First-principles data

Q: What does r2SCAN+rVV10 give for In2Sn2Bi3 in #65?
A: The interband ε2 at 3 eV is 6.3 and the interband ε2 at 5 eV is 3.0.

Task: estimate the r2SCAN+rVV10 result for SrCuSb in #187.
Answer: interband ε2 at 3 eV 10 and interband ε2 at 5 eV 6.6